Crystal & Symmetry & Functional & Volume [Å3/atom] \\
\hline
CdSr$_{2}$F$_{6}$ & P$\bar{6}$2m, no. 189 & DFT (r2SCAN) & 13 \\
PtPd$_{3}$Co$_{4}$ & R$\bar{3}$m, no. 166 & DFT (r2SCAN) & 13 \\